- Hf3CrB7 (Cmcm): DFT-r2SCAN total magnetic moment per atom 0.0 μB/atom
- Na2CuBr4 (C2/m): r²SCAN+rVV10 total magnetic moment per atom 0.0 μB/atom
- LaGdZn2Sb2O2 (P4mm): DFT-r2SCAN total magnetic moment per atom 0.0 μB/atom
- C12H4CoS12 (P-1): r²SCAN+rVV10 total magnetic moment per atom 0.0 μB/atom
- La4Sc (I4/mmm): DFT-r2SCAN total magnetic moment per atom 0.1 μB/atom
- Cs2CuI2Cl4 (I4/mmm): r²SCAN+rVV10 total magnetic moment per atom 0.1 μB/atom
- MnSc3S6 (R3): DFT-r2SCAN total magnetic moment per atom 0.4 μB/atom
- K2TcBr2F4 (C2/m): DFT-r2SCAN total magnetic moment per atom 0.0 μB/atom
- NbFeIrPt (I-4m2): DFT-r2SCAN total magnetic moment per atom 0.7 μB/atom
- K2ScUS4 (P2/m): DFT-r2SCAN total magnetic moment per atom 0.4 μB/atom
- Fe4CoRh3 (P4/mmm): DFT-r2SCAN total magnetic moment per atom 2.2 μB/atom
- ScNiRh4Ga2 (P4/mmm): DFT-r2SCAN total magnetic moment per atom 0.0 μB/atom